First-principles data

According to r2SCAN meta-GGA, an O atom (bonded to 1 In and 2 Ga; 3.74 Å from the defect) at interstitial H (charge -1; as H on metal; nearest metals Zn at 1.7 Å, In at 2.1 Å, Zn at 2.9 Å, In at 2.9 Å and Ga at 3.3 Å) in amorphous InGaZnO4 of low density (4.75 g/cm³) (remark: not checked against measurements; a learned potential made the glass; usually not the lowest form at this charge; without the cell's charged background, about 0.2 eV higher per unit of positive charge; with the core hole its sign may differ) has an O 1s binding energy shift in the initial-state approximation, relative to the O mean in the pristine film of 0.43 eV and an O 1s binding energy shift in the initial-state approximation, relative to the same atom without the defect of -0.22 eV.